- KAg$_2$AcI$_6$ (R$\bar{3}$, #148): r2SCAN+rVV10 mean Bader charge on potassium atoms 0.82 e, mean Bader charge on silver atoms 0.37 e, mean Bader charge on actinium atoms 2.06 e, mean Bader charge on iodine atoms -0.60 e
- TiPd5Sn (P4/mmm): r²SCAN mean Bader charge on titanium atoms 1.60 e, mean Bader charge on palladium atoms -0.46 e, mean Bader charge on tin atoms 0.68 e
- C$_{12}$H$_{18}$Cu$_4$I$_4$N$_4$ (P$\bar{1}$, #2): r2SCAN+rVV10 mean Bader charge on nitrogen atoms -1.32 e, mean Bader charge on hydrogen atoms 0.05 e, mean Bader charge on copper atoms 0.41 e, mean Bader charge on carbon atoms 0.36 e, mean Bader charge on iodine atoms -0.42 e
- Nb$_2$Cr$_3$Al (R$\bar{3}$m, #166): r²SCAN mean Bader charge on niobium atoms 0.61 e, mean Bader charge on chromium atoms -0.75 e, mean Bader charge on aluminum atoms 1.02 e
- Ba₄N₈PuTh₃ (R3̄m): r²SCAN mean Bader charge on barium atoms 1.33 e, mean Bader charge on thorium atoms 2.35 e, mean Bader charge on plutonium atoms 2.04 e, mean Bader charge on nitrogen atoms -1.80 e
- Hg$_3$TeO$_6$ (Ia$\bar{3}$, #206): r²SCAN mean Bader charge on mercury atoms 1.08 e, mean Bader charge on tellurium atoms 3.36 e, mean Bader charge on oxygen atoms -1.10 e
- C$_5$H$_{11}$Cl$_2$NO$_2$PtS (P1, #1): r2SCAN+rVV10 mean Bader charge on nitrogen atoms -1.05 e, mean Bader charge on hydrogen atoms 0.20 e, mean Bader charge on platinum atoms 0.51 e, mean Bader charge on carbon atoms 0.35 e, mean Bader charge on oxygen atoms -1.24 e, mean Bader charge on sulfur atoms 0.18 e
- BaSeO3 (P21/m): r²SCAN mean Bader charge on barium atoms 1.67 e, mean Bader charge on selenium atoms 1.98 e, mean Bader charge on oxygen atoms -1.22 e
- Cs₃F₆K₂Rb (C2/m): r²SCAN mean Bader charge on cesium atoms 0.88 e, mean Bader charge on rubidium atoms 0.88 e, mean Bader charge on potassium atoms 0.88 e, mean Bader charge on fluorine atoms -0.88 e
- Ba2PtIn7 (P-4m2): r²SCAN mean Bader charge on barium atoms 1.27 e, mean Bader charge on platinum atoms -1.20 e, mean Bader charge on indium atoms -0.19 e
- AcBeBrF$_4$ (C2/m, #12): r²SCAN mean Bader charge on beryllium atoms 1.79 e, mean Bader charge on actinium atoms 2.45 e, mean Bader charge on bromine atoms -0.73 e, mean Bader charge on fluorine atoms -0.88 e
- SrSnOTe (Pbcm, #57): r2SCAN+rVV10 mean Bader charge on strontium atoms 1.53 e, mean Bader charge on tin atoms 1.02 e, mean Bader charge on oxygen atoms -1.38 e, mean Bader charge on tellurium atoms -1.17 e